* InSiTe3 (P-31m), +1.6% biaxial strain in the (0001) plane: rVV10 elastic strain energy 4.126 meV per atom, avg. in-plane stress (+ = tension) 1.251 GPa
* monoclinic cesium thallium indium bromide (CsTlIn₂Br₄) (P2/m): r²SCAN enthalpy of formation -1.2 eV atom⁻¹
* monoclinic rubidium gold copper selenide (Rb₂AuCuSe₂) (C2/m), uniaxial [100] strain of +2%, laterally clamped: r²SCAN elastic strain energy 1.428 meV per atom, uniaxial tensile stress (negative in compression) 0.642 GPa
* monoclinic Pt₂AgAu intermetallic (P2/m): LDA (remark: without LO-TO splitting) highest Γ-point phonon frequency 221 cm-1
* triclinic barium aluminum gallium oxide (BaAlGaO₄) (P1): LDA volume per atom 15 A^3/atom
* hexagonal MgRhAl intermetallic (P-62m): optB88-vdW (remark: doubtful: it includes the strain energy of another functional's geometry) enthalpy of formation -0.6 eV atom⁻¹
* GaB3N4 (Pm): GFN1-xTB (tight binding) computed energy gap 0.8 eV
* rhombohedral magnesium mercury sulfide (MgHgS₂) (R-3m): LDA computed energy gap 1.3 eV
* rhombohedral cesium silver phosphide (Cs₃Ag₃P₂) (R-3m): r²SCAN wavenumber of the lowest-lying optical phonon at the Brillouin zone centre (negative if imaginary) 43.25 cm-1, average high-frequency dielectric constant 6.112, polarization-averaged long-wavelength refractive index 2.472
* trigonal Al₆NP₅ (P3m1): PET-MAD-S 1.6 (machine-learned potential) (remark: without LO-TO splitting) highest Γ-point phonon frequency 713 cm-1
* monoclinic RuCu₂Al₂ intermetallic (Cm): PBEsol enthalpy of formation -0.3 eV atom⁻¹
* rhombohedral zinc manganese fluoride (ZnMnF₆) (R-3): HSE06 volume per atom 12 A^3/atom